{"compound": "YTh3", "space_group": "Pm-3m", "method": "r2SCAN meta-GGA", "mean atomic volume [Å³/atom]": 32.3}
{"compound": "Ga5As3Se3", "space_group": "Pmm2", "method": "r2SCAN meta-GGA", "crystallographic density Dx [g cm⁻³]": 5.09, "formation energy ΔEcp relative to the most competing phases [meV per atom]": 5, "cohesive energy (E_coh) [eV atom⁻¹]": 3.32}